Calculated properties

1. AlN (aluminium nitride) (space group P6₃mc), ordered alloy formed by replacing 1 out of every 8 N atoms with Te, wurtzite, charge-neutral Al₈N₇Te supercell, space group P3m1, uniaxial tension along [0001], other stress components relaxed: r2SCAN (remark: the structure may change to another form before the highest stress) min. Al-N distance at max. stress (neighbors defined at zero strain) 1.9 Å, maximum Al–N bond length at peak stress (bonds as defined in the unstrained crystal) 4.30 Å, min. Al-Te distance at max. stress (neighbors defined at zero strain) 2.46 Å, maximum Al–Te bond length at peak stress (bonds as defined in the unstrained crystal) 2.79 Å